Calculated properties

sinoite (disilicon dinitride oxide), vanadium-on-silicon substitution, charge 0, spin 1/2, about C1 symmetry, nucleus: V with 1 O at 1.75 Å and 3 N at 1.84 to 1.85 Å, part of the defect and with the most spin by DD-PBE0 on HSE06 geometries → Voronoi atomic spin population ρ 0.966 electrons
clean rutile TiO₂(110) surface, surface Ti atom (bonded to 5 O, and to N of the adsorbate; 1.2 Å below the adsorbate-free surface's top heavy atom; one of 2 alike) beside reacted Hf(NMe2)4 (split into C6H18HfN3 (on O and Ti) and C2H6N (on Ti)), coverage = 0.87/nm2 by r2SCAN ΔSCF on r2SCAN+rVV10 geometries (remark: its lab check passed, but had no case like this; its calibration, in a metal, may not carry over; other products may be lower; less sure, as electrons probably drifted into a level that the hole pulls down; less sure for a transition metal in a compound) → Ti 2p3/2 binding energy (referenced to the vacuum level of the adsorbate-free surface, calibrated to one measured line) 463.77 eV
SiH₃-SiH₃ + H2O in water, Si-Si bond cleavage (cluster model of silicon), 1 extra explicit H2O, pure water, direct path, no adduct by ωB97M-V/SMD//B3LYP-D4 (remark: this method missed its lab check) → free energy of the pre-reaction complex with respect to the isolated reactants at 25 °C 19.9 kJ mol⁻¹, transition-state Gibbs energy measured from the separated reactants, for formation of the Si-O bond, breaking of the Si-Si bond and transfer of H, 25 °C 154.2 kJ mol⁻¹, Gibbs energy ΔG of the post-reactive complex relative to the reactants at infinite separation (25 °C) -59.0 kJ mol⁻¹
wurtzite AlN (P63mc), Ge on Al's site next to Ti on Al's site, in its lowest form at each charge by HSE06 hybrid DFT (remark: not checked against measurements) → algebraically smallest eigenvalue of Pij, the elastic dipole tensor, in the +1 charge state with EF at the valence-band edge (positive if the crystal expands) 3.9 eV, intermediate principal double-force moment of the defect (elastic dipole, positive = expansive), charge +1, Fermi level at the top of the valence band 5.8 eV, largest principal elastic dipole component, q = +1, Fermi level referenced to and set at the VBM (positive sign for lattice dilation) 10.3 eV
HfO₂/SiO₂/Si(001) stack with La doping in the dielectric, Si dangling bond (backed by two Si and one O) with P in place of the Si (charge 0; 0.3 Å into the Si from the Si/SiO2 interface at the channel's lower face; nearest its centre are P at 0.0 Å, O at 1.7 Å and Si at 2.3 Å) in a stack by PBEsol on HSE06 geometries (remark: atoms' shifts narrowly missed their lab check; one small model of the interface) → defect-induced initial-state ΔEB(O 1s) for one atom at a distance of 4.1 Å from the defect center 0.00 eV, initial-state ΔBE(O 1s) due to the defect (avg. of 2 atoms, 4.2 Å from defect center) 0.00 eV, defect-induced initial-state ΔEB(Si 2p) for one atom at a distance of 4.2 Å from the defect center 0.03 eV, initial-state ΔBE(O 1s) due to the defect (avg. of 2 atoms, 4.3 Å from defect center) 0.00 eV
the aqueous cleavage of the Si-C bond of Si(OSiH3)2(OH)-CH3 (a cluster model of a low-k organosilicate) by NH2O⁻, 3 further explicit waters, etchant at 1 mol/L, associative path by LC-ωPBE-D3(BJ)/SMD//B3LYP-D4 (remark: this method missed its lab check; the change with temperature is unreliable; B3LYP-D4 and ωB97M-V disagree, so the saddle may be misplaced) → lg(k/s⁻¹) per bond from Eyring theory at 80 °C and c(etchant) = 1 mol/L -10.0
gaseous MnH(CO)2, name: dicarbonylhydridomanganese by binary-encounter-Bethe (BEB) theory on G0W0 levels//ωB97X-D3(BJ) (remark: not checked against measurements; a ground state's spin is unsure) → electron-impact TICS at 50 eV 9.48 Å², electron-impact TICS at 70 eV 10.4 Å², electron-impact TICS at 100 eV 10.5 Å², electron-impact TICS at 200 eV 9.07 Å², electron-impact TICS at 500 eV 5.76 Å², electron-impact TICS at 1000 eV 3.61 Å²
periclase (magnesium monoxide), pair made of a titanium-on-magnesium substitution and a missing magnesium atom (Ti_Mg–v_Mg), charge +2, spin 1, about C2v symmetry, nucleus: Mg with 6 O at 2.06 to 2.13 Å, 2.13 Å from the atom with the most spin by r2SCAN on HSE06 geometries (remark: HSE06, which gave the structure, may spread the hole too far; the isotropic part lacks core polarization) → isotropic part of the ²⁵Mg hyperfine tensor 1.69 MHz, anisotropic ²⁵Mg hyperfine coupling constant b (A∥ = a + 2b) 0.06 MHz
a-GaZnO (Ga:Zn = 5:1), O vacancy holding one H (charge 0; as H on metal; the missing O was bonded to 2 Ga and 1 Zn; nearest metals Ga at 1.6 Å, Zn at 2.1 Å, Ga at 2.8 Å, Ga at 3.1 Å and Ga at 3.2 Å) by LAK on r2SCAN geometries (remark: not checked against measurements; a learned potential made the glass; this form is never the stable one in HSE06) → rms width of the whole ESR spectrum from In, Ga and H hyperfine coupling 164.0 mT, standard deviation of the complete electron paramagnetic resonance line shape from hyperfine coupling to all indium, gallium and hydrogen nuclei but the single largest contributor 6.9 mT, spin participation ratio (as a fraction of a cell of about 170 atoms) 0.027
Si(100)-(2×1) with every dimer capped by one OH and one H, the OH groups aligned on one side of the row, intact adsorbed Hf(NEtMe)4, coverage = 0.42/nm2 by r2SCAN on r2SCAN+rVV10 geometries (remark: the surface is metastable, as it has a lower form; at best metastable, as a reacted form is lower) → adsorbate-induced VL shift vs. the surface before adsorption -0.19 eV
wurtzite gallium mononitride, pair made of an iron-on-gallium substitution and an interstitial fluorine atom (Fe_Ga–Fᵢ), M_tot = 4 μ_B at q = 0, M_tot = 5 μ_B at q = -1 by HSE06 hybrid DFT (remark: the same atoms are lower as another defect; from an extrapolated curve; such barriers missed their lab check, and real ones can be far lower) → ΔEb for hole capture, q = -1 (classical, from potential energy curves along the configuration coordinate) 0.06 eV
the reaction IrH(PF3)4* → IrH(PF3)3* + PF3* on Ir(111) precovered with 5.0 P per nm², 1.61 nm² cell by RPBE//rev-vdW-DF2 (remark: the surface itself rearranges; the layer rearranges into a higher form than its reference, and a lower one may exist) → reverse activation energy relative to the separately adsorbed products 2.08 eV
hydroxylated m-ZrO₂(1̄11) surface bearing 2.3 terminal and 2.3 bridging OH plus 2.3 H₂O per nm², reaction O-H* + Hf(NEtMe)4 → O-Hf(NEtMe)3* + HNEtMe (first ligand exchange), lateral cell area of 1.33 nm² by r2SCAN+rVV10 (remark: this method missed its lab check on barriers; a higher saddle may lie on the way; the saddle covers only a later part of the step; the saddle covers only part of the step) → Ea,rev (from adsorbed products) 0.74 eV
amorphous In-Ga-Zn oxide (In:Ga:Zn = 5:1:6), O atom (bonded to 4 Zn; 2.83 Å from the defect) at interstitial H (charge -1; as a hydroxyl; nearest metals Zn at 2.3 Å, Zn at 2.4 Å, Zn at 2.5 Å, In at 2.5 Å and Zn at 2.8 Å) by r2SCAN meta-GGA (remark: such values missed their lab check; a learned potential made the glass; it may ionize in a larger cell; metals trap two of the electrons, and in HSE06 such forms are almost never as stable as charge +1; the sign means little, as η is near 1) → ¹⁷O C_Q -1.92 MHz, EFG asymmetry parameter η 0.92
AlOs (Pm3̄m, cubic), titanium-on-osmium substitution (Ti_Os), Δμi ≤ 0 and vacancy E_f ≥ 0 as the only bounds on the rich limits, no limits from other compounds by optB86b-vdW on r2SCAN geometries (remark: not checked against measurements) → Ti impurity formation energy in the Os-rich limit, referenced to bulk Ti -0.22 eV, Ti impurity formation energy in the Al-rich limit, referenced to bulk Ti -0.96 eV
α-aluminum(III) oxide (R3̄c, rhombohedral), pair made of a carbon-on-oxygen substitution and a calcium-on-aluminum substitution (C_O–Ca_Al), charge -1, spin 1, about C1 symmetry, nucleus: Al with 5 O at 1.85 to 1.98 Å and 1 C at 2.08 Å, 2.08 Å from the atom with the most spin by DD-PBE0 on HSE06 geometries → aluminum-27 nuclear quadrupole coupling eQV_zz/h -3.43 MHz, Voronoi atomic spin population ρ 0.064 electrons
wolfram (Im3̄m, cubic), solute Ru on the (110) surface, Ru adsorbed on the terrace of unreconstructed stepped (5 4 1̄), with 11.6 Å terraces and step edges parallel to [11̄1], one adatom every 8.2 Å along the step direction by RPBE on rescaled PBEsol geometries → Ru site moment, m(Ru) 0.0 μB
CC(O)O adsorbed on Pt(111) by rev-vdW-DF2 → sum of net atomic Bader charges over the adsorbate -0.58 e, work function change upon adsorption at one adsorbate per 1.29 nm² 0.66 eV, highest adsorbate normal-mode frequency (harmonic approximation) 1715 1/cm
amorphous SiO2 with 2.1 OSiMe3 and 2.1 OH per nm², C atom (in C2HF3O2; bonded to 3 F and C) of reacted CF3COOH (turned into C3H4F3O2 (with CH3 from the slab, on Si)), coverage 0.69 per nm² by HSE06 ΔSCF on r2SCAN+rVV10 geometries (remark: its lab check passed, but had no case like this; one small patch, and a learned potential made the glass; the surface is metastable, as it has a lower form; other products may be lower) → C 1s binding energy (referenced to the vacuum level of the adsorbate-free surface, calibrated to one measured line) 297.26 eV
ferroelectric o-phase (Pca21) HfO₂ (001) layer between two grounded N-terminated TiN (111) contacts, 8 cation monolayers, rocksalt TiN epitaxially strained to the ferroelectric, atomically sharp interfaces, monodomain, P referenced to the Fm-3m fluorite phase by RPBE on r2SCAN+rVV10 geometries (remark: the same calculation in r2SCAN+rVV10 missed its lab check; an electrode reconstructed; includes any change in the interface's bonding) → change in the interfacial barrier EC − EF on ferroelectric switching (P away from minus toward the electrode) -1.82 eV
interstitial O near the interface of Al2O3 on cation-terminated In0.5Ga0.5As(001), 5.8 Å into the amorphous Al2O3 from interface 1, the upper cation-terminated (001) face of In0.5Ga0.5As against Al2O3, bonded to 2 Al + 1 O at charge 0, bonded to 3 Al at charge -2 by HSE06 hybrid DFT (remark: one site in one model; one charge is only metastable; includes a wider rearrangement of the stack; not converged with the cell's size; this method missed its lab check) → ε(0/-2) − E_VBM, In₀.₅Ga₀.₅As -0.86 eV, thermodynamic transition level (0/-2), energy below the conduction band edge of In₀.₅Ga₀.₅As 1.38 eV, 0/-2 CTL referenced to the VBM of amorphous Al₂O₃ 1.25 eV, depth of the (0/-2) defect level below the conduction band edge of amorphous Al₂O₃ 4.19 eV
wurtzite Al₀.₆₇Sc₀.₃₃N(0001) grown on Pt(111) and capped with W(110), under short-circuit conditions, 8 cation planes thick, ordered alloy with zigzag chains of the rarer cation, fcc Pt and bcc W strained to fit the film, abrupt single-domain model, polarized away from the top interface by r2SCAN+rVV10 (remark: the same calculation in HSE06 missed its lab check; an electrode reconstructed) → electron injection barrier at the electrode from which the polarization points away 1.02 eV, electron barrier Φe at the interface with positive bound polarization charge 2.22 eV, φBp at the interface where P points from the electrode into the film 2.39 eV, φBp at the interface where P points from the film into the electrode 1.18 eV
monoclinic hafnium(IV) oxide, pair made of a tungsten-on-hafnium substitution and an interstitial hydrogen atom (W_Hf–Hᵢ), charge 0, C1 symmetry, atom: the defect's H, with 1 W and 1 Hf as neighbours by r2SCAN meta-GGA → W–H–Hf bond angle 102 degrees
(0001) face of wurtzite-structure ZnO after hydroxylation, carrying 5.6 OH bridges per nm², C atom (bonded to H, 2 C and Hf) of intact adsorbed HfCp(NMe2)3, coverage = 0.92/nm2 by r2SCAN on r2SCAN+rVV10 geometries (remark: the slab has an unscreened polarization field; partly dissociated, with a bond stretched by over 18%; a bond of the surface opens) → Q_Bader of C (ground state) -0.30 e, Bader charge on C in the core-hole state, including the charge of the hole -1.32 e, core-hole-induced increase in the adsorbate's Bader electron count (overestimates CT) 0.14